First-principles data

[r2SCAN+rVV10] R-3m RbLuS2(10-14) on I4/mmm Ba4As2O(101): interfacial work of separation = 0.892 J/m^2, shortest nearest-neighbor distance across the interface = 2.09 Å, interface dipole potential = 1.57 eV
[HSE06 with spin–orbit coupling] Si0.25Ge0.75/Si0.5Ge0.5 on Ge(001): electron barrier from Si0.25Ge0.75 into Si0.5Ge0.5 = -0.258 eV, hole barrier from Si0.25Ge0.75 into Si0.5Ge0.5 = 0.138 eV, calculated Eg(Si0.25Ge0.75) = 0.788 eV, calculated Eg(Si0.5Ge0.5) = 0.668 eV
[DFT-r2SCAN] La8Ge5Te [I-4, tetragonal] (remark: the crystal is unstable): −ΔE for reaction with Mg(s) = 0.60 eV per Mg atom
[r2SCAN+rVV10] orthorhombic Sc2Se3(001)/orthorhombic YAlO3(100) interface, coincidence cell 2: interfacial work of separation = 1.39 J/m^2, shortest nearest-neighbor distance across the interface = 1.95 Å, interface dipole potential = -0.0442 eV